{"formula": "HfMoO6Sn", "sg": "P42nm", "xc": "r2SCAN", "antiferromagnetic-to-paramagnetic transition temperature [K]": 58, "mean-field estimate of the ordering temperature [K]": 79, "paramagnetic Curie temperature θ_p [K]": -107, "magnon bandwidth W [meV]": 22, "maximum magnon propagation speed [km/s]": 11}